First-principles data

Calculations on CF3CHO(ads) → CF3CO(ads) + H(ads) on the Rh(211) surface with harmonic transition-state theory on rev-vdW-DF2 (remark: this method missed its lab check on barriers) yield a log10 kf(200 °C) in s⁻¹ of 11.1, a log10 kf(300 °C) in s⁻¹ of 11.4, a log10 kf(400 °C) in s⁻¹ of 11.7, a common logarithm of the rate constant of the back reaction in s⁻¹ per site, at 300 °C and unit coverages of 7.5 and a log10 of the reactive uptake coefficient per gas-surface collision at T = 300 °C of 0.0. With harmonic transition-state theory on r2SCAN+rVV10//rev-vdW-DF2, we obtain for the elementary step CCC* → C2* + C* on CoSi2(111) with Si termination (remark: the same calculation in rev-vdW-DF2 missed its lab check on barriers; the surface itself rearranges) a log10 kf(200 °C) in s⁻¹ of 4.8, a log10 kf(300 °C) in s⁻¹ of 6.3, a log10 kf(400 °C) in s⁻¹ of 7.4 and a common logarithm of the rate constant of the back reaction in s⁻¹ per site, at 300 °C and unit coverages of 9.5. Calculations on CNC(CH3)NC* → CH3CNC* + CN* on Ru(0001) with harmonic transition-state theory on rev-vdW-DF2 (remark: this method missed its lab check on barriers) yield a log10 kf(200 °C) in s⁻¹ of -1.8, a log10 kf(300 °C) in s⁻¹ of 0.6, a log10 kf(400 °C) in s⁻¹ of 2.4 and a common logarithm of the rate constant of the back reaction in s⁻¹ per site, at 300 °C and unit coverages of 4.0. Calculations on the reaction BH2Cl* → BHCl* + H* on Mo(111) with harmonic transition-state theory on rev-vdW-DF2 (remark: this method missed its lab check on barriers; the barrier may be far too high, as the path may not begin at the reactant's lowest pose; a reactant or product has no intact minimum; further bonds break past the saddle) yield a log10 kf(200 °C) in s⁻¹ of 9.7, a log10 kf(300 °C) in s⁻¹ of 10.3, a log10 kf(400 °C) in s⁻¹ of 10.8 and a log10 of the reactive uptake coefficient per gas-surface collision at T = 300 °C of 0.0.